Computed values

DFT (LDA) predicts that Hf-substituted anatase TiO2 (2 Hf on Ti sites per 8 formula units) (single SQS, zero stress, space group C2/m, ideal anatase axes with a ≤ b) (remark: not checked against measurements; functionals give different space groups) has a lattice parameter a of 3.789 Å, a cell parameter along the b axis of 3.794 Å, a unit-cell dimension c of 9.765 Å, a formula unit volume Vfu of 35.10 Å3 and a maximum deviation of the cell angles from 90° of 0.1 degrees.

DFT-PBEsol predicts that the ferroelectric orthorhombic phase of ZrO2 with 12.5% Ce on cation sites, the dopants filling neighbouring cation layers perpendicular to [010] one after another (fully relaxed Zr28Ce4O64 supercell) has a lattice parameter a of 5.285 Å, a unit-cell edge b of 5.104 Å and a cell length c of 5.130 Å.